Computed values

* AgIr2 (I4/mmm): HSE06 cell volume per atom 15.2 Å^3/atom
* hexagonal delafossite CuYO2, +1% biaxial strain in the (0001) plane, other dimensions held: PBEsol calculated Eg^dir 2.685 eV
* AgAuCl4 (C2/c), +2% biaxial strain in the (001) plane: SOGGA11-X calculated Eg^dir 3.845 eV
* GaCl (C2/m), +2.4% shear strain between [100] and [010]: B3LYP calculated Eg^dir 1.711 eV
* Ga4Mo2Ti5Hf (C2/m): r²SCAN+SOC cell volume per atom 16.1 Å^3/atom
* Hf3Nb5Ru4 (I4/mmm): N12 mean density of states in a window of roughly ±0.4 eV centred on EF 0.866 states/eV per atom, ΔH_mix relative to Hf2Ru (P4/mmm) and Nb2Ru (P4/mmm) 32.89 meV/atom
* Cd2Ca3Sb4 (C2/m): PBEsol cell volume per atom 27.3 Å^3/atom
* IrRu3 (P63/mmc): r2SCAN mean density of states in a window of roughly ±0.2 eV centred on EF 0.841 states/eV per atom
* Pb2RbCsI6 (Pmn21): PBEsol average distance from Rb to its 9 nearest neighbors 3.850 Å
* In3AlSbAs3 (Pmm2), at 2 GPa: r²SCAN+rVV10+SOC cell volume per atom 27.4 Å^3/atom
* Au3P2 (P-4m2): r2SCAN enthalpy of formation 0.28 eV atom⁻¹
* Mg3Zn3Se5Te (P3m1): LDA enthalpy of formation -0.86 eV atom⁻¹